[HSE06] O vacancy near the SiO2 interface on the polar faces of 4H-SiC (model 3), depth 2.7 Å from interface 1 into amorphous SiO2, 4H-SiC Si face (0001), site bonded to 2 Si (remark: one site in one model; a metastable level; this method missed its lab check): (+2/+1) charge transition level above the VBM of 4H-SiC = 1.26 eV, +2/+1 defect level measured down from the conduction-band bottom of 4H-SiC = 1.87 eV, Fermi level above the amorphous SiO2 VBM at which charge states +2 and +1 have equal formation energy = 3.86 eV, (+2/+1) charge transition level below the CBM of amorphous SiO2 = 3.61 eV, (+1/0) charge transition level above the VBM of 4H-SiC = 0.07 eV, +1/0 defect level measured down from the conduction-band bottom of 4H-SiC = 3.06 eV